{"compound": "hexagonal TlPdEr", "space_group": "P6̄2m", "system": "(112̄1) surface plane, terminated by half a plane of Pd over Tl and, on the other side, terminated by half a plane of Pd over 2 Pd", "method": "r²SCAN", "γ_avg [J m-2]": 1.10, "average isotropic surface stress (positive = tensile) [N/m]": 1.0}
{"compound": "Ba2SiSe4", "space_group": "P21/m", "system": "Si vacancy", "method": "r²SCAN+rVV10 with HSE06 band edges", "(+2/+1) charge transition level above the VBM [eV]": 0.40, "(+2/+1) charge transition level below the CBM [eV]": 2.85, "(+1/0) charge transition level above the VBM [eV]": 0.85, "(+1/0) charge transition level below the CBM [eV]": 2.40, "(0/−2) charge transition level above the VBM [eV]": 1.35, "(0/−2) charge transition level below the CBM [eV]": 1.90}
{"compound": "tetragonal In₂Cu₄TiSc", "space_group": "P4/mmm", "system": "(101) surface plane, terminated by half a plane of In over Cu", "method": "r²SCAN", "mean tensile surface stress (τ11 + τ22)/2 [N/m]": 1.8}
{"compound": "FeCo₁₋ₓSiₓ (x = 0.5)", "space_group": "Pm3̄m", "system": "disordered solid solution", "method": "r²SCAN", "mean Fe–Co NN distance [Å]": 2.45, "mean Fe–Si NN distance [Å]": 2.42}
{"compound": "tetragonal Ta₂Si", "space_group": "I4/mcm", "system": "Au as a dilute alloying solute", "method": "r²SCAN", "remark": "it replaces Si", "dissolution energy at saturation [eV]": 0.83, "ΔV [Å³ per solute atom]": 6.8}
{"compound": "MoₓW₁₋ₓSe₂ (x = 0.943)", "space_group": "R3m", "system": "disordered solid solution", "method": "r²SCAN+rVV10", "volume per atom [Å³/atom]": 20.7}
{"compound": "tetragonal TiCu₂Rb₂S₄", "space_group": "P4₂/mcm", "system": "(001) surface plane, terminated by half a plane of Rb over 2 S, from the bulk band edges", "method": "r²SCAN", "remark": "The ionisation energy lies outside the usual range, so it may be wrong", "valence band maximum below the vacuum level [eV]": 1.70}
{"compound": "monoclinic ZrO₂", "system": "Cl–La defect pair (Cl_O–La_Zr)", "method": "HSE", "remark": "the host may rearrange around Cl_O(+3); the host may rearrange around La_Zr(+1)", "binding energy of the complex (> 0 is attractive) for Cl_O⁺³ + La_Zr⁺¹ ⇌ (Cl_O–La_Zr)⁺⁴ [eV]": 0.90}
{"compound": "monoclinic Y₄N₂Te₂Se", "space_group": "C2/m", "system": "(001) surface plane, terminated by Te over Y", "method": "r²SCAN", "surface formation energy [J m-2]": 0.40}
{"compound": "AgCd2GaS4", "space_group": "I-42m", "system": "Ga vacancy, in the growth that favours it most", "method": "r²SCAN with HSE06 band edges", "remark": "further charges may be stable", "formation energy ΔEf with the Fermi level at the center of the bandgap [eV]": 2.55}
{"compound": "SrGaAlS4", "space_group": "P4/nbm", "system": "Al vacancy, in the growth that favours it most", "method": "r²SCAN with HSE06 band edges", "remark": "further charges may be stable", "defect formation energy ΔHD,q (q = -3, EF = EV) [eV]": 9.01}
{"compound": "rhombohedral Sr₆YGaB₆O₁₈", "space_group": "R3̄", "system": "(32̄1̄2) surface plane, terminated by O over O and 2 O, from the bulk band edges", "method": "HSE", "electron affinity χ [eV]": 0.74}